DFT results

r²SCAN+U predicts that MgFeSnF6 in C2 has a Pugh's ductility index (B/G) of 2.81, a longitudinal wave velocity of 4.71 km/s, a v_t of 2.31 km/s, an average acoustic velocity of 2.60 km/s, a T_D of 320 K and a minimum lattice thermal conductivity of 0.89 W/mK. r²SCAN+rVV10 gives TbBi in Fm-3m (remark: metallic, and in good metals electrons carry most of the heat) a Pugh's ductility index (B/G) of 1.62, a longitudinal wave velocity of 3.39 km/s, a v_t of 1.97 km/s, an average acoustic velocity of 2.19 km/s, a T_D of 207 K and a minimum lattice thermal conductivity of 0.41 W/mK. r²SCAN+rVV10 predicts that BiZnCoLa2 in P4/mmm (remark: metallic, and in good metals electrons carry most of the heat) has a Pugh's ductility index (B/G) of 1.90, a longitudinal wave velocity of 3.76 km/s, a v_t of 2.09 km/s, an average acoustic velocity of 2.32 km/s, a T_D of 235 K and a minimum lattice thermal conductivity of 0.51 W/mK. DFT (r2SCAN) gives Al6Pd3Co in P3m1 (remark: metallic, and in good metals electrons carry most of the heat) a Pugh's ductility index (B/G) of 1.94, a longitudinal wave velocity of 6.42 km/s, a v_t of 3.55 km/s, an average acoustic velocity of 3.96 km/s, a T_D of 475 K and a minimum lattice thermal conductivity of 1.2 W/mK. DFT (r2SCAN) gives Ir6NbTi5 in Immm (remark: metallic, and in good metals electrons carry most of the heat) a Pugh's ductility index (B/G) of 2.52, a longitudinal wave velocity of 5.28 km/s, a v_t of 2.69 km/s, an average acoustic velocity of 3.01 km/s, a T_D of 364 K and a minimum lattice thermal conductivity of 0.98 W/mK. r²SCAN+rVV10 gives AgCuRb4As2 in C2/m a Pugh's ductility index (B/G) of 2.40, a longitudinal wave velocity of 2.81 km/s, a v_t of 1.45 km/s, an average acoustic velocity of 1.63 km/s, a T_D of 154 K and a minimum lattice thermal conductivity of 0.32 W/mK. DFT (r2SCAN) predicts that ZnHo2S4 in Pnma has a Pugh's ductility index (B/G) of 2.34, a longitudinal wave velocity of 4.67 km/s, a v_t of 2.43 km/s, an average acoustic velocity of 2.72 km/s, a T_D of 283 K and a minimum lattice thermal conductivity of 0.64 W/mK. DFT (r2SCAN) predicts that ZnIn4 in I4/mmm (remark: metallic, and in good metals electrons carry most of the heat) has a Pugh's ductility index (B/G) of 10.5, a longitudinal wave velocity of 2.63 km/s, a v_t of 0.76 km/s, an average acoustic velocity of 0.87 km/s, a T_D of 90 K and a minimum lattice thermal conductivity of 0.28 W/mK. DFT (r2SCAN) predicts that Al5Cu5Ba2 in Amm2 (remark: metallic, and in good metals electrons carry most of the heat) has a Pugh's ductility index (B/G) of 1.71, a longitudinal wave velocity of 4.88 km/s, a v_t of 2.80 km/s, an average acoustic velocity of 3.11 km/s, a T_D of 346 K and a minimum lattice thermal conductivity of 0.82 W/mK. DFT (r2SCAN) predicts that Sc3SnO in P4/mbm (remark: metallic, and in good metals electrons carry most of the heat) has a Pugh's ductility index (B/G) of 2.00, a longitudinal wave velocity of 5.83 km/s, a v_t of 3.19 km/s, an average acoustic velocity of 3.56 km/s, a T_D of 407 K and a minimum lattice thermal conductivity of 1.0 W/mK. DFT (r2SCAN) predicts that kappa-aluminium fluoride has a Pugh's ductility index (B/G) of 1.57, a longitudinal wave velocity of 8.68 km/s, a v_t of 5.10 km/s, an average acoustic velocity of 5.65 km/s, a T_D of 737 K and a minimum lattice thermal conductivity of 2.0 W/mK. DFT (r2SCAN) predicts that Li5NI2 in Immm has a Pugh's ductility index (B/G) of 1.68, a longitudinal wave velocity of 3.77 km/s, a v_t of 2.17 km/s, an average acoustic velocity of 2.41 km/s, a T_D of 263 K and a minimum lattice thermal conductivity of 0.60 W/mK. DFT (r2SCAN) predicts that ZnAlAsSe in R3m has a Pugh's ductility index (B/G) of 1.86, a longitudinal wave velocity of 5.17 km/s, a v_t of 2.89 km/s, an average acoustic velocity of 3.22 km/s, a T_D of 338 K and a minimum lattice thermal conductivity of 0.76 W/mK. DFT (r2SCAN) gives GaLaOS2 in Pca2_1 a Pugh's ductility index (B/G) of 1.65, a longitudinal wave velocity of 4.81 km/s, a v_t of 2.78 km/s, an average acoustic velocity of 3.09 km/s, a T_D of 338 K and a minimum lattice thermal conductivity of 0.78 W/mK. DFT (r2SCAN) gives Mn8Nb3Ti in Cm (remark: metallic, and in good metals electrons carry most of the heat) a Pugh's ductility index (B/G) of 1.05, a longitudinal wave velocity of 5.47 km/s, a v_t of 3.54 km/s, an average acoustic velocity of 3.89 km/s, a T_D of 474 K and a minimum lattice thermal conductivity of 1.2 W/mK. DFT (r2SCAN) gives Ga3Mo2Sc4C3 in C2/c (remark: metallic, and in good metals electrons carry most of the heat) a Pugh's ductility index (B/G) of 1.65, a longitudinal wave velocity of 6.59 km/s, a v_t of 3.82 km/s, an average acoustic velocity of 4.23 km/s, a T_D of 509 K and a minimum lattice thermal conductivity of 1.3 W/mK.